First-principles data

Formula & Symmetry & Method & Remark & Result \\
\hline
Rb2HfTeO6 & Fm-3m & DFT (r2SCAN) & - & mean net atomic charge of Rb from Bader analysis 0.83 e; mean net atomic charge of Hf from Bader analysis 2.74 e; mean net atomic charge of Te from Bader analysis 3.45 e; mean net atomic charge of O from Bader analysis -1.31 e \\
Ag3O2(CO3)2 & P21/c & DFT (r2SCAN) & - & mean Ag Bader volume 16.0 Å^3; mean C Bader volume 3.3 Å^3; mean O Bader volume 14.8 Å^3 \\
HoErCF2 & P3m1 & hybrid DFT (HSE06) & 4f levels left out & calculated Eg^dir 2.16 eV \\
Pb2Cu7(AsO4)6 & P-1 & DFT (r2SCAN) & - & electron effective mass 9.10 m_0 \\
K2Zr(AsO4)2 & P-3 & r2SCAN shifted to the HSE06 gap & - & n(0) 1.64; electronic dielectric constant 2.70; refractive index at 589 nm 1.66; Δn(λ → ∞) 0.004; Δn(589 nm) 0.004; Abbe value 46 \\
Al9CrO12(BO3)2 & P1 & r2SCAN+U & - & mean local plus induced spin moment per Cr atom 3 μB \\
Au2Zn2Sn & I4/mmm & DFT (r2SCAN) & - & average volume per atom 18.7 Å³/atom \\
LaPt2Sn2 & P2_1/m & DFT (r2SCAN) & - & NN Pt–Sn separation 2.63 angstrom; NN La–Pt separation 3.14 angstrom \\
Rh8PdPt2 & C2/m & DFT (r2SCAN) & - & PDOS(EF) of rhodium 4d orbitals per eV per atom of Rh 1.55; PDOS(EF) of palladium 4d orbitals per eV per atom of Pd 1.04; PDOS(EF) of platinum 5d orbitals per eV per atom of Pt 1.00 \\
La3Zn4Ge2 & C2/m & DFT (r2SCAN) & - & real part of the relative permittivity at 633 nm 3.4; imaginary dielectric function ε2(633 nm) 19 \\
SrPt3Ge & I4mm & DFT (r2SCAN) & - & density of electronic states at εF 0.27 per eV per atom \\
Hf2FeNiBi2 & I-42d & DFT (r2SCAN) & - & VB1–VB2 splitting 0.00 eV \\
ErPt2Si2 & P4/nmm & DFT (r2SCAN) & - & CIELAB lightness L* 71; color coordinate a* 1; b* value 7; chroma C* 7 \\
K4InO3 & P-1 & DFT (r2SCAN) & - & effective electron mass at 24° to the [1−11] direction 0.60 m_0; electron effective mass me* (22° off the b-axis) 0.71 m_0; effective electron mass at 16° to the [11−1] direction 1.2 m_0 \\
Fr4OsO4 & I4/m & r2SCAN+rVV10 & - & electron effective mass 9.70 m_0 \\
EuMgPd & Pnma & r2SCAN+U & - & mean local plus induced spin moment per Eu atom 7.2 μB \\